{"compound": "In2AlAs3", "space_group": "I-4m2", "system": "(001) surface, ending in half a plane of In over As and In, from the bulk band edges", "method": "HSE06", "VBM depth below vacuum [eV]": 4.84}
{"compound": "SnSr₂", "space_group": "Pnma, no. 62", "system": "(101)-oriented surface, Sn-terminated, with Sr beneath, from the bulk band edges", "method": "r²SCAN", "VBM depth below vacuum [eV]": 3.03}
{"compound": "arsenopyrite iron arsenic sulfide", "system": "(100)-oriented surface, As-terminated, with Fe beneath, from the bulk band edges", "method": "r²SCAN", "VBM depth below vacuum [eV]": 5.17}
{"compound": "calcium tungstate", "space_group": "P2/c, no. 13", "system": "(11-1)-oriented surface, O-terminated, with O and O beneath, from the bulk band edges", "method": "r²SCAN", "VBM depth below vacuum [eV]": 7.72}
{"compound": "NbCuK₂S₄", "space_group": "Fddd, no. 70", "system": "(001)-oriented surface, K-terminated, with 2 S beneath, from the bulk band edges", "method": "HSE06", "VBM depth below vacuum [eV]": 5.35}
{"compound": "Ba2MnUO6", "space_group": "Fm-3m", "system": "(100) surface, ending in half a plane of Ba2O2 over MnUO4, from the bulk band edges", "method": "r²SCAN+U", "VBM depth below vacuum [eV]": 2.82}
{"compound": "ordered Mg₀.₅Cd₀.₅Te", "space_group": "Pmc2₁, no. 26", "system": "(010)-oriented surface, CdTe-terminated, with MgTe beneath, from the bulk band edges", "method": "HSE06", "VBM depth below vacuum [eV]": 6.18}
{"compound": "Ta2MoO6", "space_group": "C2/m", "system": "(110) surface, ending in O over O and Ta, from the bulk band edges", "method": "r²SCAN", "VBM depth below vacuum [eV]": 4.11}
{"compound": "Ag₃In₂P₃O₁₂", "space_group": "C2/c, no. 15", "system": "(100)-oriented surface, O-terminated, with O and O beneath, from the bulk band edges", "method": "r²SCAN", "VBM depth below vacuum [eV]": 6.39}
{"compound": "InNbO4", "space_group": "P2/c", "system": "(11-1) surface, ending in O over O and O, from the bulk band edges", "method": "HSE06", "VBM depth below vacuum [eV]": 8.40}
{"compound": "Heusler TiRu₂Si", "system": "(110)-oriented surface, TiRu2Si-terminated, with TiRu2Si beneath, from the bulk band edges", "method": "r²SCAN", "VBM depth below vacuum [eV]": 3.98}
{"compound": "CrPb₂F₇", "space_group": "P2₁/c, no. 14", "system": "(10-2)-oriented surface, F-terminated, with F, F and F beneath, from the bulk band edges", "method": "r²SCAN+U", "VBM depth below vacuum [eV]": 7.10}
{"compound": "SrCaSn", "space_group": "Pnma", "system": "(001) surface, ending in Sr over Sn, from the bulk band edges", "method": "r²SCAN", "VBM depth below vacuum [eV]": 2.63}
{"compound": "silver manganese phosphate", "space_group": "P-1, no. 2", "system": "(010)-oriented surface, Ag-terminated, with O (out of AgO), Ag (out of AgO) and PO beneath, from the bulk band edges", "method": "r²SCAN+U", "VBM depth below vacuum [eV]": 5.53}
{"compound": "LiSr4B3N6", "space_group": "Im-3m", "system": "(100) surface, ending in half a plane of Sr over N, from the bulk band edges", "method": "HSE06", "remark": "The ionisation energy lies outside the usual range, so it may be wrong", "VBM depth below vacuum [eV]": 2.01}
{"compound": "GaAlN2", "space_group": "Pmc21", "system": "(010) surface, ending in GaN over AlN, from the bulk band edges", "method": "r²SCAN", "VBM depth below vacuum [eV]": 6.22}